## CaTiNb<sub>2</sub>O<sub>8</sub> in I-4m2, same cell size and shape as CaZrNb<sub>2</sub>O<sub>8</sub>
HSE06 results
lowest photon energy hν with α ≥ 10 μm⁻¹: 4.008 eV
reflectivity at 589 nm: 13.51 %
optical constant n at 589 nm: 2.162
k at 589 nm: 0.000
optical constant n at 193 nm: 2.537
k at 193 nm: 0.745

## skippenite (Bi2Se2Te) in R-3m
mBJ results
lowest photon energy hν with α ≥ 10 μm⁻¹: 1.621 eV
reflectivity at 589 nm: 55.40 %
optical constant n at 589 nm: 5.926
k at 589 nm: 2.275
optical constant n at 193 nm: 0.988
k at 193 nm: 1.552

## α-PbO2-type SnO<sub>2</sub>, -1.2% strain applied along the [001] axis
HSEsol results
lowest photon energy hν with α ≥ 10 μm⁻¹: 4.981 eV
reflectivity at 589 nm: 10.30 %
optical constant n at 589 nm: 1.945
k at 589 nm: 0.000
optical constant n at 193 nm: 2.162
k at 193 nm: 0.358
experiment: unstrained SnO2 (tetragonal, P42/mnm): refractive index 1.997 (293 K)

## Li<sub>3</sub>BiO<sub>4</sub> in I-43m, same cell size and shape as Li<sub>3</sub>NbO<sub>4</sub>
r2SCAN results
lowest photon energy hν with α ≥ 10 μm⁻¹: 2.568 eV
reflectivity at 589 nm: 18.04 %
optical constant n at 589 nm: 2.474
k at 589 nm: 0.068
optical constant n at 193 nm: 2.091
k at 193 nm: 0.185

## BaTiAs<sub>2</sub>O<sub>8</sub> in C2/m
r2SCAN results
lowest photon energy hν with α ≥ 10 μm⁻¹: 3.854 eV
reflectivity at 589 nm: 11.01 %
optical constant n at 589 nm: 1.993
k at 589 nm: 0.000
optical constant n at 193 nm: 2.187
k at 193 nm: 0.733

## Ag<sub>3</sub>P<sub>11</sub> in Cm
PBEsol results
lowest photon energy hν with α ≥ 10 μm⁻¹: 1.653 eV
reflectivity at 589 nm: 43.22 %
optical constant n at 589 nm: 4.481
k at 589 nm: 1.236
optical constant n at 193 nm: 1.643
k at 193 nm: 2.294

## H<sub>4</sub>Pb<sub>2</sub>CuO<sub>4</sub>I<sub>2</sub> in P4mm
GW (G0W0@r2SCAN) results
lowest photon energy hν with α ≥ 10 μm⁻¹: 6.001 eV
reflectivity at 589 nm: 10.44 %
optical constant n at 589 nm: 1.955
k at 589 nm: 0.000
optical constant n at 193 nm: 2.598
k at 193 nm: 0.310

## Na2TeF6 in P312
r2SCAN results
lowest photon energy hν with α ≥ 10 μm⁻¹: 4.277 eV
reflectivity at 589 nm: 5.928 %
optical constant n at 589 nm: 1.644
k at 589 nm: 0.000
optical constant n at 193 nm: 1.142
k at 193 nm: 0.006

## AgCuHgSiSe<sub>4</sub> in I-4
HSE06 results
lowest photon energy hν with α ≥ 10 μm⁻¹: 2.296 eV
reflectivity at 589 nm: 25.24 %
optical constant n at 589 nm: 2.978
k at 589 nm: 0.331
optical constant n at 193 nm: 2.182
k at 193 nm: 1.497

## ScTiNO<sub>2</sub> in Imma
PBEsol0 results
lowest photon energy hν with α ≥ 10 μm⁻¹: 2.898 eV
reflectivity at 589 nm: 24.11 %
optical constant n at 589 nm: 2.922
k at 589 nm: 0.133
optical constant n at 193 nm: 2.381
k at 193 nm: 1.495

## CrSi<sub>2</sub> in Fddd, [010], [100] shear strain component = +2.25%
PBE0-1/3 results
lowest photon energy hν with α ≥ 10 μm⁻¹: 2.422 eV
reflectivity at 589 nm: 45.04 %
optical constant n at 589 nm: 5.081
k at 589 nm: 0.018
optical constant n at 193 nm: 4.412
k at 193 nm: 2.837
experiment: CrSi2 (P6222): refractive index 2.732 (at 619.9 nm, polycrystalline film)

## BeCd<sub>2</sub>Te<sub>3</sub> in Cmc2<sub>1</sub>, same cell size and shape as BeHg<sub>2</sub>Te<sub>3</sub>
DD-r2SCANH results
lowest photon energy hν with α ≥ 10 μm⁻¹: 3.450 eV
reflectivity at 589 nm: 22.57 %
optical constant n at 589 nm: 2.810
k at 589 nm: 0.000
optical constant n at 193 nm: 2.082
k at 193 nm: 2.531

## CdPbMg<sub>2</sub>O<sub>4</sub> in Pmm2
MS0 results
lowest photon energy hν with α ≥ 10 μm⁻¹: 2.621 eV
reflectivity at 589 nm: 16.79 %
optical constant n at 589 nm: 2.389
k at 589 nm: 0.017
optical constant n at 193 nm: 1.776
k at 193 nm: 1.106

## BaSc2Te4O12 in P-1, -3.6% uniaxial strain along [100]
mBEEF results
lowest photon energy hν with α ≥ 10 μm⁻¹: 4.340 eV
reflectivity at 589 nm: 11.46 %
optical constant n at 589 nm: 2.024
k at 589 nm: 0.000
optical constant n at 193 nm: 2.227
k at 193 nm: 1.232

## Hf2PtS6 in R-3, at 2 GPa
r2SCAN+D3(BJ) results
lowest photon energy hν with α ≥ 10 μm⁻¹: 1.784 eV
reflectivity at 589 nm: 39.07 %
optical constant n at 193 nm: 2.071
k at 193 nm: 1.448

## scheelite-type LuVO4 in I41/a
PBEsol results
lowest photon energy hν with α ≥ 10 μm⁻¹: 3.083 eV
reflectivity at 589 nm: 19.43 %
optical constant n at 589 nm: 2.576
k at 589 nm: 0.000
optical constant n at 193 nm: 2.172

## SiC in P3m1, +2% strain applied along the [1-100] axis
r2SCAN results
lowest photon energy hν with α ≥ 10 μm⁻¹: 5.078 eV
reflectivity at 589 nm: 20.49 %
optical constant n at 589 nm: 2.654
k at 589 nm: 0.000
optical constant n at 193 nm: 3.987
k at 193 nm: 1.243
experiment: unstrained SiC (phase not stated): refractive index 2.62 (at 690 nm, 298 K)

## Lu<sub>2</sub>TaNbO<sub>8</sub> in P2
HSE06 results
lowest photon energy hν with α ≥ 10 μm⁻¹: 5.709 eV
reflectivity at 589 nm: 14.16 %
optical constant n at 589 nm: 2.207
k at 589 nm: 0.000
optical constant n at 193 nm: 2.964
k at 193 nm: 0.841

## C<sub>6</sub>H<sub>12</sub>N<sub>2</sub>Te<sub>4</sub> in P-1
MN15 results
lowest photon energy hν with α ≥ 10 μm⁻¹: 3.014 eV
reflectivity at 589 nm: 16.71 %
optical constant n at 589 nm: 2.383
k at 589 nm: 0.000
optical constant n at 193 nm: 2.354
k at 193 nm: 0.721

## La<sub>2</sub>PbI<sub>2</sub> in R-3m, (001) biaxial strain, ε = +0.5%
M05-2X results
lowest photon energy hν with α ≥ 10 μm⁻¹: 3.052 eV
reflectivity at 589 nm: 22.24 %
optical constant n at 589 nm: 2.785
k at 589 nm: 0.000
optical constant n at 193 nm: 2.563
k at 193 nm: 1.524

## In3Al2PSb4 in C2
r2SCAN results
lowest photon energy hν with α ≥ 10 μm⁻¹: 1.905 eV
reflectivity at 589 nm: 43.67 %
optical constant n at 589 nm: 4.642
k at 589 nm: 1.063
optical constant n at 193 nm: 0.883
k at 193 nm: 2.273

## Mg2AsN3 in Cmc21, +2.25% shear strain between [100] and [001]
HSE06 results
lowest photon energy hν with α ≥ 10 μm⁻¹: 5.500 eV
reflectivity at 589 nm: 11.86 %
optical constant n at 589 nm: 2.050
k at 589 nm: 0.000
optical constant n at 193 nm: 2.636
k at 193 nm: 0.616

## InWN3 in Pmc21
AK13 results
lowest photon energy hν with α ≥ 10 μm⁻¹: 2.267 eV
reflectivity at 589 nm: 35.02 %
optical constant n at 589 nm: 3.868
k at 589 nm: 0.340
optical constant n at 193 nm: 2.241
k at 193 nm: 1.621

## C<sub>2</sub>N<sub>2</sub>S in Cmce
PBEsol0 results
lowest photon energy hν with α ≥ 10 μm⁻¹: 6.996 eV
reflectivity at 589 nm: 6.354 %
optical constant n at 589 nm: 1.674
k at 589 nm: 0.000
optical constant n at 193 nm: 2.087
k at 193 nm: 0.019

## SnPbMg<sub>2</sub>Se<sub>2</sub>Te<sub>2</sub> in P3m1, (0001) biaxial strain, ε = -3%
TASK results
lowest photon energy hν with α ≥ 10 μm⁻¹: 3.009 eV
reflectivity at 589 nm: 22.67 %
optical constant n at 589 nm: 2.818
k at 589 nm: 0.000
optical constant n at 193 nm: 1.123
k at 193 nm: 1.737

## PdGeS in Pca2<sub>1</sub>
mBJ results
lowest photon energy hν with α ≥ 10 μm⁻¹: 1.096 eV
reflectivity at 589 nm: 52.31 %
optical constant n at 589 nm: 5.005
k at 589 nm: 2.433
optical constant n at 193 nm: 1.458
k at 193 nm: 1.760

## CuF<sub>3</sub> in C2/m
HSE06+D3(BJ) results
remark: doubtful: the result may have an error that comes from the set-up or the analysis
lowest photon energy hν with α ≥ 10 μm⁻¹: 4.035 eV
reflectivity at 589 nm: 8.690 %
optical constant n at 589 nm: 1.836
optical constant n at 193 nm: 0.672
k at 193 nm: 0.946

## SnCd3S4 in Pm
TM results
lowest photon energy hν with α ≥ 10 μm⁻¹: 2.046 eV
reflectivity at 589 nm: 30.23 %
optical constant n at 589 nm: 3.344
k at 589 nm: 0.548
optical constant n at 193 nm: 2.027
k at 193 nm: 2.012

## ScKS<sub>2</sub>O<sub>8</sub> in C2/m
HSE06 results
lowest photon energy hν with α ≥ 10 μm⁻¹: 6.768 eV
reflectivity at 589 nm: 4.972 %
optical constant n at 589 nm: 1.574
k at 589 nm: 0.000
optical constant n at 193 nm: 1.873
k at 193 nm: 0.003
experiment: ScKS2O8 (phase not stated): refractive index 1.528 (single crystal, at 589 nm, in the basal plane, crystals regarded as uniaxial positive)

## β-BeO
r2SCAN results
lowest photon energy hν with α ≥ 10 μm⁻¹: 8.777 eV
reflectivity at 589 nm: 6.315 %
optical constant n at 589 nm: 1.671
k at 589 nm: 0.000
optical constant n at 193 nm: 1.798
k at 193 nm: 0.000
experiment: BeO (hexagonal, P63mc): refractive index 1.719 (293 K)

## CsLiO8BrCl in R3m
evGW0@r2SCAN results
lowest photon energy hν with α ≥ 10 μm⁻¹: 9.249 eV
reflectivity at 589 nm: 4.490 %
optical constant n at 589 nm: 1.538
k at 589 nm: 0.000
optical constant n at 193 nm: 1.628
k at 193 nm: 0.000

## Al<sub>4</sub>B<sub>2</sub>N<sub>2</sub>As<sub>3</sub>P in P1, under 15 GPa pressure
r2SCAN results
lowest photon energy hν with α ≥ 10 μm⁻¹: 2.853 eV
reflectivity at 589 nm: 28.00 %
optical constant n at 589 nm: 3.245
k at 589 nm: 0.088
optical constant n at 193 nm: 2.600
k at 193 nm: 2.582